Simulation summary

Calculations on Cu1 Pd6 Zn3 in P2₁/m with DFT-r2SCAN yield a plasma frequency of 4.31 eV, a rms Fermi velocity of 7.08 ×10⁵ m/s, a resistivity times mean free path of 19.8 ×10⁻¹⁶ Ω m², a lowest plasma frequency of 3.91 eV, a highest plasma frequency of 4.70 eV and a resistivity times mean free path along best axis of 17.0 ×10⁻¹⁶ Ω m².
Calculations on Ba1 S6 Sc4 in Cmcm with DFT-r2SCAN yield a plasma frequency of 2.48 eV, a rms Fermi velocity of 3.31 ×10⁵ m/s, a resistivity times mean free path of 28.7 ×10⁻¹⁶ Ω m², a lowest plasma frequency of 1.15 eV, a highest plasma frequency of 3.21 eV and a resistivity times mean free path along best axis of 18.5 ×10⁻¹⁶ Ω m².
With DFT-r2SCAN, we obtain for BaPd4SbAs2 in P4/mmm a plasma frequency of 4.46 eV, a rms Fermi velocity of 5.83 ×10⁵ m/s, a resistivity times mean free path of 14.9 ×10⁻¹⁶ Ω m², a lowest plasma frequency of 3.73 eV, a highest plasma frequency of 4.78 eV and a resistivity times mean free path along best axis of 12.8 ×10⁻¹⁶ Ω m².
Calculations on Ru5 Ta1 V6 in Immm with DFT-r2SCAN yield a plasma frequency of 4.14 eV, a rms Fermi velocity of 3.16 ×10⁵ m/s, a resistivity times mean free path of 10.1 ×10⁻¹⁶ Ω m², a lowest plasma frequency of 4.01 eV, a highest plasma frequency of 4.34 eV and a resistivity times mean free path along best axis of 9.16 ×10⁻¹⁶ Ω m².
Calculations on Rh1 Ru2 V1 in P4/mmm with DFT-r2SCAN yield a plasma frequency of 6.98 eV, a rms Fermi velocity of 5.20 ×10⁵ m/s, a resistivity times mean free path of 5.70 ×10⁻¹⁶ Ω m², a lowest plasma frequency of 6.96 eV, a highest plasma frequency of 6.99 eV and a resistivity times mean free path along best axis of 5.69 ×10⁻¹⁶ Ω m².
Calculations on Au6 Ca1 Zn6 in P6/mmm with DFT-r2SCAN yield a plasma frequency of 5.28 eV, a rms Fermi velocity of 7.97 ×10⁵ m/s, a resistivity times mean free path of 15.8 ×10⁻¹⁶ Ω m², a lowest plasma frequency of 4.94 eV, a highest plasma frequency of 5.91 eV and a resistivity times mean free path along best axis of 13.7 ×10⁻¹⁶ Ω m².
With r2SCAN+rVV10, we obtain for Ca2 Hf1 Sb4 Sc1 in P2/m a plasma frequency of 2.98 eV, a rms Fermi velocity of 6.11 ×10⁵ m/s, a resistivity times mean free path of 35.5 ×10⁻¹⁶ Ω m², a lowest plasma frequency of 2.26 eV, a highest plasma frequency of 3.30 eV and a resistivity times mean free path along best axis of 28.6 ×10⁻¹⁶ Ω m².
With DFT-r2SCAN, we obtain for Al1 Au4 Ca2 Zn3 in P-4m2 a plasma frequency of 5.05 eV, a rms Fermi velocity of 6.79 ×10⁵ m/s, a resistivity times mean free path of 13.9 ×10⁻¹⁶ Ω m², a lowest plasma frequency of 3.91 eV, a highest plasma frequency of 5.53 eV and a resistivity times mean free path along best axis of 11.4 ×10⁻¹⁶ Ω m².
Calculations on Ca3 Cu2 Mg7 in R-3m with DFT-r2SCAN yield a plasma frequency of 4.80 eV, a rms Fermi velocity of 6.37 ×10⁵ m/s, a resistivity times mean free path of 14.8 ×10⁻¹⁶ Ω m², a lowest plasma frequency of 4.35 eV, a highest plasma frequency of 5.58 eV and a resistivity times mean free path along best axis of 11.6 ×10⁻¹⁶ Ω m².
Calculations on Fe4 Ga1 V1 in Cmmm with DFT-r2SCAN yield a plasma frequency of 3.88 eV, a rms Fermi velocity of 3.30 ×10⁵ m/s, a resistivity times mean free path of 13.0 ×10⁻¹⁶ Ω m², a lowest plasma frequency of 3.40 eV, a highest plasma frequency of 4.31 eV and a resistivity times mean free path along best axis of 11.3 ×10⁻¹⁶ Ω m².
Calculations on Al1 B2 Ga1 Ta4 in P-6m2 with DFT-r2SCAN yield a plasma frequency of 3.78 eV, a rms Fermi velocity of 6.14 ×10⁵ m/s, a resistivity times mean free path of 22.6 ×10⁻¹⁶ Ω m², a lowest plasma frequency of 3.33 eV, a highest plasma frequency of 3.98 eV and a resistivity times mean free path along best axis of 21.8 ×10⁻¹⁶ Ω m².
With DFT-r2SCAN, we obtain for Ca6In5Al in Cmmm a plasma frequency of 5.93 eV, a rms Fermi velocity of 9.40 ×10⁵ m/s, a resistivity times mean free path of 13.5 ×10⁻¹⁶ Ω m², a lowest plasma frequency of 5.69 eV, a highest plasma frequency of 6.05 eV and a resistivity times mean free path along best axis of 13.0 ×10⁻¹⁶ Ω m².